Computed values

Ca₂YNbO₆ (P2₁/c); r2SCAN; total magnetic moment per atom 0.00 μB per atom
HfNCl (Pmmn); r2SCAN+D4; total magnetic moment per atom 0.00 μB per atom
LiZnP (P63mc); r2SCAN; total magnetic moment per atom 0.00 μB per atom
Ca₂SbBr (R3̄m); r2SCAN+rVV10; total magnetic moment per atom 0.00 μB per atom
yttrium oxybromide (P4/nmm); r2SCAN+D4; total magnetic moment per atom 0.00 μB per atom
CeCoGe₂ (Cmcm); r2SCAN; total magnetic moment per atom 0.00 μB per atom
La₃In (P6₃/mmc); LDA; total magnetic moment per atom 0.00 μB per atom
loellingite iron diarsenide; r2SCAN; total magnetic moment per atom 0.00 μB per atom
Au₂TiAl (Fm3̄m); PBEsol; total magnetic moment per atom 0.00 μB per atom
double perovskite Cs₂LiLuCl₆; r2SCAN+rVV10; total magnetic moment per atom 0.00 μB per atom
scheelite-type BaMoO4 (I41/a); r2SCAN; total magnetic moment per atom 0.00 μB per atom
Li3LaAs2 (P-3m1); r2SCAN; total magnetic moment per atom 0.00 μB per atom
Heusler ScNi₂Al; r2SCAN; total magnetic moment per atom 0.00 μB per atom
PtHg (P4/mmm); r2SCAN; total magnetic moment per atom 0.00 μB per atom
K₄ZnP₂ (R3̄m); r2SCAN+rVV10; total magnetic moment per atom 0.00 μB per atom
perovskite Ti₃AlN; r2SCAN; total magnetic moment per atom 0.00 μB per atom